Simulation summary

Neutral Vac_O in rutile GeO₂ (24-atom host supercell, O-rich regime) was studied in DFT (LDA) (remark: doubtful: it includes the strain energy of another functional's geometry), where its defect formation energy equals 5.1 eV.
Within MACE-MPA-0 (machine-learned potential), neutral Sᵢ in W₂Mo₂SSe₇ (P3m1) (36-atom simulation cell, with respect to the elemental phases) (remark: doubtful: it includes the strain energy of another functional's geometry) is found to have a defect formation energy of 3.0 eV.
A neutral Li interstitial in Al3InP4 (P-43m) (32-atom cell, from the pure elements) was studied in DFT (PBE) (remark: doubtful: it includes the strain energy of another functional's geometry), where its defect formation energy equals 0.5 eV.
Within DFT (LDA), neutral Arᵢ in wurtzite SiGe (P6₃mc) (36-atom host supercell, Si-rich regime) (remark: doubtful: it includes the strain energy of another functional's geometry) is found to have a defect formation energy of 3.5 eV.
Within DFT (PBEsol), neutral Vac_Li (11-fold site) in Li₂Si (R3̄m) (24-atom host supercell, Si-rich regime) is found to have a defect formation energy of 0.9 eV.
Within DFT (PBE), neutral Vac_Mg in MgZnO₂ (R3m) (28-atom simulation cell, with respect to the elemental phases) (remark: doubtful: it includes the strain energy of another functional's geometry) is found to have a defect formation energy of 8.5 eV.
Neutral Nb_Li (site 1 of 2) in Li₂TaNbO₆ (R3) (40-atom simulation cell, with respect to the elemental phases) was studied in PET-OMat-S+D3(BJ) (machine-learned potential), where its defect formation energy equals 2.7 eV.
Neutral Vac_Ag in silver subfluoride (Ag₂F) (P3̄m1) (27-atom host supercell, Ag-rich regime) was studied in PBEsol+D3(BJ) (remark: doubtful: it includes the strain energy of another functional's geometry), where its defect formation energy equals 1.1 eV.